Calculated properties

Crystal & System & Functional & Remark & Transition level above valence band of bixbyite In2O3 (0/-1) [eV] \\
\hline
near-interfacial C-on-O defect (H added) in Al$_2$O$_3$ (amorphous) on In$_2$O$_3$(001) (bixbyite) & 2.5 Å from interface 1, on the bixbyite In$_2$O$_3$ side & HSE06 & one site in one model; a metastable level; this method missed its lab check & 2.26 \\